| Formula | Symmetry | Method | Formation energy per atom [eV per atom] |
|---|---|---|---|
| CsTb7Ni4Cu12Si14Sb2 | P4/mmm | r2SCAN meta-GGA | -0.7 |